{"formula": "Ba2NiRh", "sg": "R3m, No. 160", "xc": "LDA", "spin-fluctuation contribution μ_s to the electron-electron repulsion": 0.95}
{"formula": "Na2Sn2Se3", "sg": "I213, No. 199", "xc": "HSE06", "computed band gap [eV]": 1.27}
{"formula": "La24BiIn7O48", "sg": "Cm, No. 8", "xc": "r2SCANh", "E_f [eV per atom]": -3.21}
{"formula": "Cs2Au2SnS4", "sg": "Fddd", "xc": "HSE06", "computed band gap [eV]": 2.99}
{"formula": "BaNi4Sn12", "sg": "Im-3", "xc": "r2SCAN", "D_calc [g/cm^3]": 7.52, "formation energy with respect to competing phases [meV/atom]": 43, "cohesive energy [eV per atom]": 3.69, "DOS at E_F [per eV per atom]": 0.45}
{"formula": "LaGeSe3", "sg": "P21/c, No. 14", "case": "(10-2) surface plane", "xc": "r2SCAN", "γ_surf [J/m²]": 0.35}
{"formula": "AgCd2AlS4", "sg": "I-42m, No. 121", "case": "(101) surface plane", "xc": "r2SCAN", "χ (semilocal DFT) [eV]": 4.41, "VBM depth below vacuum (semi-local functional) [eV]": 6.20}
{"formula": "Mn5GeSi2", "sg": "Amm2, No. 38", "xc": "r2SCAN", "largest site-resolved magnetic moment [μ_B]": 3.32, "J_s [T]": 1.60, "absolute spin polarisation at the Fermi level [%]": 7, "energy of the lowest non-ferromagnetic order relative to the ferromagnetic state [meV per magnetic atom]": 32}